BeV2O6 (P2) | HSE06 | Young's modulus in HSE06: 48 GPa | shear modulus: 24 GPa | bulk modulus: 17 GPa | shear modulus of the softest plane and direction: 13.9 GPa
NaIn3 (Pm-3m) | r2SCAN | density: 6.10 g/cm³ | energy above competing phases: 36 meV/atom | cohesive energy: 2.23 eV/atom | states at Fermi level: 0.45 per eV per atom
Ni2ZrO4 (P21/c) | r2SCAN+U | density: 5.96 g/cm³ | energy above competing phases: 53 meV/atom
In2GeSe2 (P21/m) | r2SCAN+rVV10 | volume: 25.4 Å³ per atom
Ta2S5 (Immm) | r2SCAN+rVV10 | formation energy: -0.83 eV per atom
TlSr4Hf12TaO32 (P1) | HSE06 | calculated band gap: 4.76 eV
Mg4V3O7 (R-3) | r2SCAN+U | magnetic moment: 0.00 μB per atom
Li2Ba4ScOsO6F6 (I4/mmm) | HSE06 | calculated least direct gap: 2.74 eV
tantalum orthoborate (I41/a) | HSE06 | Young's modulus in HSE06: 424 GPa | shear modulus in HSE06: 165 GPa | bulk modulus: 330 GPa
MgBe3TiB3P3O18 (P-6c2) | r2SCAN, Reuss's bound at 300 K | Reuss bulk modulus at 300 K by r2SCAN: 182.7 GPa
Cu5ScO4 (Pc) | r2SCAN | largest atomic moment: 0.56 μB | lead of parallel spins over the best other order: -47 meV per magnetic atom
Ac2NiCrO6 (C2/m) | r2SCAN+U | largest atomic moment: 1.76 μB | magnetisation: 0.38 T | lead of parallel spins over the best other order: 18 meV per magnetic atom